Formula, Space group, Case, Method, Result
tetragonal PtS, -, uniaxial [100] strain of -0.5%, PBEsol0+SOC, strain energy E_s 0.235 meV atom⁻¹; uniaxial stress (tension positive) -0.850 GPa
ordered Ga0.75Al0.25N, #38, uniaxial [001] strain of +3%, r²SCAN, strain energy E_s 5.650 meV atom⁻¹; uniaxial stress (tension positive) 5.789 GPa
Ba2H3Br, P-3m1, +4.5% shear strain between [11-20] and [1-100], r2SCAN+D4, strain energy E_s 3.024 meV atom⁻¹; shear stress component 0.996 GPa
ordered Sc0.25Ga0.25Al0.5N, #160, biaxially strained by +0.75% in the (0001) plane, LDA, strain energy E_s 1.531 meV atom⁻¹; mean biaxial stress (tension positive) 3.005 GPa
ordered CaTiSn0.5Si0.5O5, #5, biaxially strained by +0.75% in the (010) plane, PET-OMAD-S (machine-learned potential), strain energy E_s 0.758 meV atom⁻¹; mean biaxial stress (tension positive) 1.324 GPa
MgPd3Sc2, #123, uniaxial [110] strain of +1.2%, r²SCAN, strain energy E_s 1.095 meV atom⁻¹; uniaxial stress (tension positive) 1.578 GPa
Ca3F2Sn, #63, "(001) in-plane biaxial strain of +1.6%, no out-of-plane cell relaxation", PBEsol, strain energy E_s 3.322 meV atom⁻¹; mean biaxial stress (tension positive) 1.438 GPa
BaCu2GeS3Se, #1, biaxially strained by -2% in the (100) plane, PBEsol, strain energy E_s 4.899 meV atom⁻¹; mean biaxial stress (tension positive) -1.776 GPa
Bi2CaO6, #162, biaxially strained by -1% in the (0001) plane, PBEsol, strain energy E_s 2.094 meV atom⁻¹; mean biaxial stress (tension positive) -2.296 GPa
Cu4InSc, #216, uniaxial [001] strain of +1.6%, PET-OMat-S (machine-learned potential), strain energy E_s 1.297 meV atom⁻¹; uniaxial stress (tension positive) 1.730 GPa
Ca2SnGeSe4, P2/m, -2.25% biaxial strain in the (001) plane, LDA, strain energy E_s 6.919 meV atom⁻¹; mean biaxial stress (tension positive) -2.070 GPa
In2Al2P3As, P-4m2, +1.5% uniaxial strain along [110], PET-MAD-S 1.6 (machine-learned potential), strain energy E_s 1.199 meV atom⁻¹; uniaxial stress (tension positive) 1.069 GPa